{"formula": "pristine W(110)", "case": "surface W atom (bonded to 10 W, and to C and Co of the adsorbate; level with the adsorbate-free surface's top heavy atom) beside the adsorbed product of the step CCTBA → CO* + C11H10Co2O5* (CCTBA dissociates at its Co-C bond), coverage 0.88 per nm²", "xc": "r²SCAN ΔSCF on r²SCAN+rVV10 geometries", "remark": "its lab check passed, but had no case like this; the product may have lower forms", "core-level W 4f7/2 binding energy (from the Fermi level, calibrated to one measured line) [eV]": 31.18, "core-level W 4f7/2 binding-energy shift (relative to the substrate's own line) [eV]": -0.21, "initial-state part of the W 4f7/2 shift (relative to the substrate's own line) [eV]": -0.20, "final-state (screening) part of the W 4f7/2 shift (relative to the substrate's own line) [eV]": -0.01}